DFT results

Formula; Case; Theory; Local magnetic moment in the atomic spheres of the Mg at 5.68 fs [μB]; Local magnetic moment in the atomic spheres of the Mg at 11.53 fs [μB]; Local magnetic moment in the atomic spheres of the Mg at 16.58 fs [μB]; Local magnetic moment in the atomic spheres of the Mg at 22.86 fs [μB]; Local magnetic moment in the atomic spheres of the Mg at 29.65 fs [μB]; Local magnetic moment in the atomic spheres of the Mg at 36.03 fs [μB]
Cl-modified MgO(100) (O → 2 Cl, 5.7 per nm²), initially bare; recoil ejection of Mg from the surface, outward normal impulse on the magnesium atom, bound to the surface via 6 chlorine neighbors and recessed 1.42 Å from the highest atom, recoil energy 11.52 eV, one trajectory in a 1.41 nm² cell at 0 K; r²SCAN molecular dynamics; 0.00; 0.00; 0.00; 0.00; 0.00; 0.00